Calculated properties

Q: What does HSE06-D3(BJ)//r2SCAN+rVV10 give for the reaction [CHO2]* + MoO2Cl2 → Cl* + [CHO2]MoO2Cl at a full inhibitor layer of HCOOH (bound by HCOOH + OH* → CHO2* + H2O; 4.1 per nm²), less one molecule per cell, on amorphous SiO2 surface bearing 4.1 OH groups per nm² (surface cell area 1.45 nm²) (remark: not checked against measurements; one patch of a glass that a learned potential made; the slab has a lower form)?
A: The apparent activation energy relative to the separated reactants is 0.72 eV, the surface reaction barrier starting from the adsorbed state is 1.85 eV, the energy of the adsorbed products relative to the separated reactants is -0.20 eV and the reaction energy from the separated reactants to the separated products is 0.44 eV.

Q: What does rev-vdW-DF2//r2SCAN+rVV10 give for the reaction Hf(NMe2)4 → C8H23HfN4* + H* (by C-H scission; Hf(NMe2)4 = tetrakis(dimethylamido)hafnium) at a full inhibitor layer of isopropanol (bound by iPrOH → C3H7O* + ½ H2; 3.8 per nm²) on bare Ru(0001) (1.57 nm² cell) (remark: not checked against measurements; an unconfirmed saddle; the inhibitors move aside, over an unknown barrier)?
A: The apparent activation energy relative to the separated reactants is 0.79 eV, the surface reaction barrier starting from the adsorbed state is 1.30 eV and the shift of the transition-state energy by the inhibitor, inhibited less uninhibited surface, each at its best site is 3.63 eV.

Q: What does optB88-vdW//r2SCAN+rVV10 give for the reaction O-H* + Si2H6 → O-SiH2(SiH3)* + H2 on amorphous Al2O3 surface bearing 7.2 OH groups per nm² (surface cell area 1.11 nm²) (remark: r2SCAN+rVV10 missed its lab check on barriers; one patch of a glass that a learned potential made; the slab has a lower form)?
A: The apparent activation energy relative to the separated reactants is 0.33 eV.

Task: estimate the r2SCAN+rVV10 result for the reaction Ru(tmm)(CO)3 → C7H5O3Ru* + H* (by C-H scission; Ru(tmm)(CO)3 = tricarbonyl(trimethylenemethane)ruthenium) at a full inhibitor layer of butylphosphonic acid (bound by BuPO3H2 → PC4H10O3* + ½ H2; 5.4 per nm²) on bare W(110) (1.48 nm² cell) (remark: not checked against measurements; from a constrained structure, not a true saddle; the inhibitors move aside, over an unknown barrier).
Answer: apparent activation energy relative to the separated reactants 4.51 eV, surface reaction barrier starting from the adsorbed state 4.99 eV and shift of the transition-state energy by the inhibitor, inhibited less uninhibited surface, each at its best site 10.29 eV

Task: estimate the rev-vdW-DF2//r2SCAN+rVV10 result for the reaction RuO4 → RuO4* (in which the surface's Si-N bond parts) on a-Si3N4 with 4.3 NH2/nm² and 4.3 NH/nm² (surface cell area 1.16 nm²) (remark: r2SCAN+rVV10 missed its lab check on barriers; an unconfirmed saddle; its edge-sharing tetrahedra may be unusually reactive; one patch of a glass that a learned potential made; the slab has a lower form).
Answer: apparent activation energy relative to the separated reactants 0.33 eV

Task: estimate the optB88-vdW//r2SCAN+rVV10 result for the reaction [C6H6N]* + Ru(dmbd)(CO)3 → [C6H6N]Ru(dmbd)(CO)2* + CO (Ru(dmbd)(CO)3 = tricarbonyl(2,3-dimethylbutadiene)ruthenium) at a full inhibitor layer of aniline (bound by aniline → C6H6N* + ½ H2; 4.5 per nm²) on bare TiN(100) slab (surface cell area 1.78 nm²) (remark: not checked against measurements; from a constrained structure, not a true saddle).
Answer: apparent activation energy relative to the separated reactants 4.31 eV